Compound & Symmetry & Method & ρλ along the c-axis [10⁻¹⁶ Ω m²] \\
\hline
YHfZr2N & P4/mmm & r²SCAN & 15.06 \\